Computed values

HSE run on o-HfO₂ (Pca2₁, no. 29), N-N pair (NO–NO), charge +3, spin 1/2, on the O site with 3 Hf at a mean 2.10 Å and the O site with 4 Hf at a mean 2.18 Å, about C1 symmetry, nucleus: Hf with 5 O at 1.96 to 2.16 Å and 2 N at 2.24 to 2.40 Å, 2.4 Å from the atom with the most spin (remark: the electron may be partly the host's own; the isotropic part lacks core polarization) finished: A_iso(¹⁷⁷Hf) = -18.6 MHz, ¹⁷⁷Hf dipolar HFC A_dip (A∥ = A_iso + 2A_dip) = 7.05 MHz